First-principles data

We ran DFT-PBEsol on the (11-20) facet of WTaN2 (P3m1) (4.5 Å film) and found that its surface energy is 1.6 J/m².